[DFT-r2SCAN] PdTaF6, Cl_{F} center (site 1 of 2) in a sheet, 1/24 substitution: substitutional energy = 1.85 eV